- orthorhombic MgBeZn₂Se₄ (Ama2, #40): MACE-MPA-0 (machine-learned potential) formation energy per atom -0.85 eV/atom